Computed values

Al(CH3O)Cl* → Al(CH3O)* + Cl* on D0₂₃-ZrAl3(110), Al-terminated by rev-vdW-DF2 (remark: this method puts whole depositions too far uphill) -> energy of reaction with all species adsorbed separately 0.49 eV
amorphous In-Ga-Zn oxide (In:Ga:Zn = 2:1:2), In atom (with a share of the trapped electrons; neighbours O at 2.10, 2.24, 2.28 and 2.46 Å; nearest metal Ga at 2.62 Å; 2.2 Å from the defect) at an O vacancy holding one H (charge -1; as H on metal; the missing O was bonded to 3 In and 1 Ga; nearest metals Ga at 1.8 Å, In at 2.2 Å, In at 2.4 Å, In at 2.5 Å and Ga at 3.4 Å) by LAK ΔSCF on r2SCAN geometries (remark: not checked against measurements; a learned potential made the glass; it may ionize in a larger cell; metals trap two of the electrons, and in HSE06 such forms are almost never as stable as charge +1; without the cell's charged background, about 0.2 eV higher per unit of positive charge) -> In 3d core-level binding energy shift relative to the In average in the defect-free film -0.42 eV
amorphous oxide of Ga and Zn in the atomic ratio 1:1, Ga atom (bonded to 3 O and 2 H; to 4 O without the defect; 1.70 Å from the defect) at an O vacancy holding two H (charge 0; as two H on metals; the missing O was bonded to 2 Ga and 1 Zn; nearest metals Ga at 1.7 Å, Ga at 2.0 Å, Zn at 2.4 Å, Zn at 3.0 Å and Zn at 3.3 Å) by DFT (r2SCAN) (remark: such values missed their lab check; a learned potential made the glass) -> nuclear quadrupole coupling constant C_Q of ⁷¹Ga 15.0 MHz, asymmetry parameter of the nuclear quadrupole interaction 0.57
H-terminated Ge(111) (one H per surface Ge atom), etch step (*Ge)GeH2Cl + HF(g) → *GeH + GeH2ClF(g) (HF breaking the last Ge-Ge back bond), supercell cross-section 1.25 nm² by r2SCAN+rVV10 -> change in surface-normal dipole per cell at the TS vs. the pre-reaction surface (outward positive) -0.06 e Å, net charge on the reacting F atom at the transition state from Hirshfeld population analysis -0.13 e, net charge on the reacting H atom at the transition state from Hirshfeld population analysis 0.07 e, post-reaction outward dipole of the simulation cell minus that of the pre-reaction surface (any gas-phase product excluded) 0.17 e Å
Si2N2O (Cmc2_1, orthorhombic), O on the N site adjacent to Al on the Si site, charge +1, spin 1/2, about C1 symmetry, nucleus: Si with 1 O at 1.60 Å and 3 N at 1.70 to 1.76 Å, 1.76 Å from the atom with the most spin by hybrid DFT (HSE06) (remark: the isotropic part lacks core polarization) -> weakest principal silicon-29 hyperfine coupling 24.3 MHz, middle principal silicon-29 HFC value by magnitude 24.8 MHz, silicon-29 hyperfine interaction along the principal axis of strongest coupling 25.1 MHz
reaction Al(C2H5)3* → Al(C2H5)2* + C2H5* on Al/Sc-terminated Al3Sc(111) precovered with 2.5 (MeCp) per nm², cell cross-section 2.03 nm^2 by r2SCAN+rVV10//rev-vdW-DF2 (remark: the same calculation in rev-vdW-DF2 missed its lab check on clean surfaces' barriers; the layer rearranges into a higher form than its reference, and a lower one may exist; may include a further rebuilding of the surface; it binds differently on the clean surface; the clean surface's cell may differ in width) -> change in apparent activation energy relative to the clean surface, both measured from the gas phase 1.43 eV
interstitial B at the coincidence interface of Si-terminated CoSi2(111) with N-terminated wurtzite AlN(000-1), one impurity atom per 1.10 nm², near-coincidence match of 9:13 surface cells, in-plane rotation 13.9°, misfit accommodated by straining AlN 0.7% and 0.7% by DFT (r2SCAN) (remark: this method missed its lab check; an idealized interface, with no sites tried inside the AlN; it's nearly two separate defects in one place; may depend strongly on the coverage; on the faces it's nearly two separate defects; the conductor would break within itself first; includes a transfer of charge that parted faces wouldn't have) -> Δ(2γ_int) per solute atom in the Rice-Wang model, solute on the AlN fracture surface (negative = embrittling) -3.72 eV, areal change in work of separation caused by the solute (negative if embrittling), solute on the AlN fracture surface -0.54 J/m2
V_O–2H complex near the interface of m-HfO2(001) on a-SiO2, defect depth 0.2 Å from interface 1, host m-HfO2 by DFT (r2SCAN) (remark: one site in one model; the defect moves or rebonds away from this site; the passivant doesn't stay bonded at the defect; not checked against measurements) -> binding energy (positive if bound) relative to 2 separate atoms of interstitial H 3.2 Å into the amorphous SiO2 (Fermi level at the VBM of monoclinic HfO2) -1.21 eV, binding energy (positive if bound) relative to 2 separate atoms of interstitial H 3.2 Å into the amorphous SiO2 (Fermi level at mid-gap of monoclinic HfO2) -1.21 eV
O vacancy near the a-Al2O3/ZnO(11-20) interface, distance to interface 2 = 5.3 Å, in a-Al2O3, Al coordination number 3 by hybrid DFT (HSE06) (remark: one site in one model) -> total spin magnetic moment (q = +2) 0.00 μ_B, shortest Al···Al separation across the vacancy, charge state +2 3.24 angstrom
orthorhombic Hf0.5Zr0.5O2(100) film on an amorphous SiO2 substrate, Hf atom (bonded to 7 O at 2.07 to 2.25 Å; 5.8 Å from the defect's centre; 3.7 Å into the orthorhombic Hf0.5Zr0.5O2 from the interface) at interstitial H (charge +1; 3.9 Å into the orthorhombic Hf0.5Zr0.5O2 from the interface) in a stack by PBEsol ΔSCF on HSE06 geometries (remark: atoms' shifts narrowly missed their lab check; one small model of the interface; the alloy is an ordered stand-in; the frozen core made Hf's shifts 21% too large in test molecules) -> ΔBE Hf 4f vs. the mean reference line in pristine orthorhombic Hf0.5Zr0.5O2 0.09 eV, initial-state part of the Hf 4f CLS referenced to the defect-free o-Hf0.5Zr0.5O2 mean line 0.08 eV, final-state term of ΔEB(Hf 4f) relative to the mean EB inside defect-free orthorhombic Hf0.5Zr0.5O2 0.01 eV
a single Os adatom on diamond(111), with one H on each top C atom by DFT (PBEsol) (remark: the same calculation in r2SCAN+rVV10 missed its lab check on metal adatoms; the adatom is metastable, as it's lower once it enters or rearranges the surface; it has partly or wholly broken a bond of the surface) -> adsorption energy relative to the free atom (negative = bound) -1.985 eV
cleavage of the Al–Sb bond by HCl in water for the Al(OH)2(H2O)-SbH2 cluster model of AlSb, 1 M pre-complexed etchant, +3 explicit H2O, new metal-ligand bond forms first by ωB97M-V/C-PCM//B3LYP-D4 (remark: this method missed its lab check; the metal has fewer neighbors than in many solids, so may react far more easily than its film; the metal may hold too few waters; ωB97M-V's barriers on metals are below measured ones) -> Δ‡G at 25 °C (greatest increase from the reactants or any preceding local minimum) 31.0 kJ mol⁻¹, log10 of the per-bond transition state theory rate in s⁻¹ at 25 °C with 1 M preformed etchant complex 7.4
reaction Ti(CH3CH(CH2)O)* → Ti* + CH3CH(CH2)O* on Si/Ti-terminated C54-TiSi2(131) (axes a < b < c) by RPBE//rev-vdW-DF2 -> activation energy from the adsorbed reactant 0.99 eV
monoclinic HfO2 (P2_1/c, monoclinic), La on the Hf site adjacent to F on the O site, charge +1, spin 1/2, on the O site with 3 Hf at a mean 2.08 Å, about C1 symmetry, nucleus: F with 2 Hf at 2.08 to 2.23 Å and 1 La at 2.32 Å, part of the defect, 3.11 Å from the atom with the most spin by hybrid DFT (HSE06) -> site spin magnetisation (Voronoi-cell integration) 0.000 electrons
the aqueous equilibrium [Y(H2PO4)(H2O)7]²⁺ + H2O ⇌ [Y(HPO4)(H2O)8]⁺ + H⁺, ligand, in any protonation state: phosphate by r2SCAN-D4/SMD//B3LYP-D4 with no outer waters and a literature proton hydration energy (remark: the same calculation in ωB97M-V/SMD missed its lab check; the method's mean absolute error on like measurements is 4.0 log units) -> negative base-10 logarithm of the acid dissociation constant at 25 °C 4.7
gaseous Si(tBu)F3, name: (tert-butyl)trifluorosilane by G0W0@ωB97X-D3(BJ)//ωB97X-D3(BJ) -> ionization energy of occupied level 7, counted from the highest, degenerate levels grouped 16.0 eV, ionization energy of occupied level 8, counted from the highest, degenerate levels grouped 16.5 eV, ionization energy of occupied level 9, counted from the highest, degenerate levels grouped 17.3 eV, ionization energy of occupied level 10, counted from the highest, degenerate levels grouped 18.0 eV, ionization energy of occupied level 11, counted from the highest, degenerate levels grouped 18.9 eV
the third transition state in the aqueous cleavage of the Si-N bond of Si(OH)2F-NHSiH3 (a cluster model of silicon nitride) by water (helped by NH3), 3 further explicit waters, etchant at 1 mol/L, associative path; at this point: Si-N breaks by ωB97M-V/SMD//B3LYP-D4 -> Si–N(leaving group) Wiberg bond index 0.22, IAO net charge q(Si) of the central atom 1.92 e, partial charge on the leaving nitrogen from intrinsic atomic orbital analysis -0.98 e
initially adsorbate-free Al(110) slab with O added at an areal density of 2.2 nm⁻², recoil ejection of AlO from the surface, collective kick of the AlO unit (shared ligands in) along the surface normal, outward, 6 Al–Al, 1 Al–O and 2 O–Al bonds to the surface, Al at −1.29 Å relative to the highest atom, 0.90 nm² cell, 0 K, one 8.59 eV trajectory by r2SCAN molecular dynamics -> polar ejection angle θ as the Al clears the surface 14 deg, lateral kinetic energy of the Al atom as it clears the surface 0.02 eV, E_kin of the slab at the instant the ejected Al clears the surface 2.75 eV, Δr_max of the slab atoms as the ejected Al comes clear 0.87 angstrom
the gas-phase dissociative electron attachment e⁻ + CoCp(CO)(SMe2) → Co(CO)(SMe2) + Cp⁻ by B2GP-PLYP-D3(BJ)//ωB97X-D3(BJ) (remark: not checked against measurements; the double hybrid and the other functionals disagree; a ground state's spin is unsure; spin-contaminated; an electronic state is unsure) -> thermochemical reaction threshold ΔE(0 K) 2.87 eV
2×1-reconstructed Si0.5Ge0.5(100) surface, one F per dimer atom, etch step (*Ge)GeF3 + HF(g) → *GeH + GeF4(g) (HF breaking the last Ge-Ge back bond; once the site has reacted with 2 F2), 1.22 nm^2 surface supercell by RPBE//r2SCAN+rVV10 (remark: not checked against measurements; one random arrangement of the alloy) -> adsorption energy of the reactant in the initial state, negative when bound -0.02 eV, net reaction energy including product desorption, relative to the separated reactants -0.38 eV, energy of reaction from the isolated reactants to the adsorbed products, without desorption 0.01 eV, desorption energy of the product molecule -0.39 eV
Mg diffusion along the Σ3 (112)[1-10] symmetric tilt grain boundary in fcc Cu by DFT (PBEsol) (remark: the same calculation in r2SCAN missed its lab check) -> activation energy for diffusion along [1-10] (including any defect formation energy) 1.22 eV, activation energy for diffusion along [11-1] (including any defect formation energy) 1.72 eV, change in diffusion activation energy from bulk to boundary (direction of lowest activation energy) -0.66 eV, activation energy in the easiest direction minus the bulk value, plus the segregation energy -0.98 eV
Si(100)-(2×1):Cl with Cl–Si–Si–Cl dimers, C atom (in C4H12O4Ti; bonded to 3 H and O; one of 4 alike) of reacted Ti(OMe)4 (turned into C4H12ClO4Ti (with Cl from the slab, on Si)), θ = 0.85 nm⁻² by HSE06 ΔSCF on r2SCAN+rVV10 geometries (remark: its lab check passed, but had no case like this; other products may be lower) -> C 1s core-level binding energy (CLBE, from the surface's pre-adsorption vacuum level, aligned to one measured peak) 291.87 eV
Pt (Fm-3m, cubic), copper replacing platinum at the 60-degree (1/2)⟨110⟩ dislocation, slip vector 1/2⟨110⟩ on (111), line sense along ⟨110⟩, one defect per 8.3 Å of dislocation length by DFT (PBEsol) -> shortest bond length of Cu at the dislocation core 2.54 angstrom, Löwdin charge on Cu at the dislocation core 0.50 e, distance r from the core center, most stable site 0.4 angstrom, excess Voronoi volume of its most stable site in the clean dislocation core -1.1 %
AlAs (F-43m) at 6.25% Te occupancy of the As site (1.4×10²¹ Te atoms per cm³), periodically doped with neutral impurities, r2SCAN cell parameters from before doping, excluding SOC by TASK on r2SCAN geometries (remark: not checked against measurements) -> Fermi level referenced to the CBM in the charged, jellium-compensated undoped cell with as many conduction electrons 0.542 eV